Simulation summary

SCAN+rVV10 predicts that Zn3P2O8 (P-1, triclinic) has an electron effective mass m* of 0.42 m_e.

r2SCAN+D3(BJ)-ATM predicts that ordered Mg0.25Cd0.25Zn0.5Te (R3m, rhombohedral) has an electron effective mass m* of 0.12 m_e.

r2SCAN meta-GGA gives Ba3Lu4O9 (R3, rhombohedral) an electron effective mass m* of 0.49 m_e.

DFT (PBEsol) gives AgGaSe2 (Pna21) an electron effective mass m* of 0.05 m_e.